Crystal	Symmetry	System	Method	Result
Al2PSb	Fdd2	I-4 order	GGA-PBEsol	relative energy vs. I-42d ordering 0.000 meV/atom
Nb2CSe2	R-3m	+2% biaxial strain in the (0001) plane	r2SCAN+D3(BJ)	unit-cell edge length a 3.387 angstrom; lattice parameter c 26.71 angstrom; crystal density 6.679 g/cm^3; mean nearest-neighbour (NN) spacing 2.410 angstrom; minimum first-shell distance around Se 2.627 angstrom; maximum first-shell Se–neighbour separation r_max 2.627 angstrom